At the r²SCAN+rVV10 level, the reaction Si(OH)(OtBu)3 → C12H27O4Si* + H* (by O-H scission; Si(OH)(OtBu)3 = tris(tert-butoxy)(hydroxy)silane) on clean (111) facet of Cu (1.48 nm² cell) shows a dTS(O–H) of the bond cleaved in the reaction of 1.36 Å, a lower bound on the magnitude of the imaginary vibrational frequency at the transition state of 1426 cm⁻¹ and a ΔE_ZPE of the transition state with respect to the isolated reactants of -0.25 eV.